Simulation summary

Within r²SCAN+rVV10, Bi<sub>2</sub>S<sub>3</sub>(100)/hexagonal Si<sub>3</sub>N<sub>4</sub>(10-10) is found to have a work of separation W<sub>sep</sub> of 0.884 J m-2, a d<sub>min</sub> (film–substrate) of 2.15 Å and a potential step due to the interface dipole of -1.09 eV.
SrTiN<sub>2</sub>(001) on ZrOS(100) was studied in r²SCAN+rVV10 with HSE06 band edges, where its VBM of the film relative to the substrate equals 0.485 eV and its CBM of the film relative to the substrate equals -1.08 eV.
Within r²SCAN+rVV10 with HSE06 band edges, YbSi<sub>2</sub>(10-11) deposited on Bi<sub>2</sub>S<sub>3</sub>(100) (remark: this method failed a lab check: a barrier's change between two metals on one substrate) is found to have an electron injection barrier of -0.318 eV and a hole injection barrier of 1.94 eV.
Within r²SCAN+rVV10, TiGe<sub>2</sub>(001)/Nb<sub>2</sub>O<sub>5</sub>(100) is found to have a d<sub>min</sub> (film–substrate) of 1.91 Å and a potential step due to the interface dipole of -1.30 eV.